Computed values

compound, space group, case, theory, remark, result
zinc-blende GaAs, F-43m, "Zn on Ga's site next to a vacancy of As, net spin 1 μB at charge -1 and 0 μB at charge -2", HISS, one charge is never the lowest (negative U); this method missed its lab check, transition level above valence band (-1/-2) 1.33 eV; transition level below conduction band (-1/-2) 0.38 eV
"ZnEt2 adsorbed on hydroxylated tetragonal SrTiO3(001), SrO-ended, with 3.3 OH that bridge two Sr and 3.3 lattice OH per nm²", -, "molecular adsorption, coverage 0.83 nm⁻²", HSE06-D3//r2SCAN+rVV10, "not checked against measurements; the real surface's reconstruction is left out; the surface is metastable, as it has a lower form; a bond of the surface opens", adsorption energy (negative if bound) -1.86 eV
"hydroxylated α-cristobalite SiO2(101) (single silanols, 4.9 OH/nm²)", -, "band of the N-H stretch of NH bonded to Mo and N (mixed with the symmetric N-H stretch of weakly hydrogen-bonded NH2 bonded to N; one mode per cell) at the reacting site after the step O-MoCl4* + N2H4 → O-MoCl3(NHNH2)* + HCl (earlier: MoCl5 binds at O-H and loses Cl as HCl), 1.6 nm² surface cell", PBEsol, not checked against measurements; the product may have lower forms, "infrared intensity (per cell, field normal to the surface) 0.1 km/mol"
"bare, unpassivated (-111) surface of the monoclinic polymorph of ZrO2", -, "F atom (bonded to Xe, and to Zr of the surface) of intact adsorbed XeF2, surface coverage 0.75 nm⁻²", r2SCAN on r2SCAN+rVV10 geometries, "at best metastable, as a reacted form is lower", Bader charge of F (ground state) -0.66 e